[B2GP-PLYP-D3(BJ)//ωB97X-D3(BJ)] ScCl + O⁺ + 2e⁻ channel in the electron ionization of gas-phase ScOCl (remark: not checked against measurements; a ground state's spin is unsure): thermochemical onset at 0 K = 20.81 eV